Computed values

SevenNet-0 (machine-learned potential) run on Sc4In2O [I4/mmm] (remark: doubtful: it relaxed to a cell whose proportions differ from the given one's by over 8%) finished: G_VRH = 11.65 GPa, E_VRH = 33.29 GPa, stiffness matrix element C11 = 140.3 GPa, stiffness matrix element C12 = 65.17 GPa, stiffness matrix element C13 = 63.13 GPa, stiffness matrix element C33 = 78.29 GPa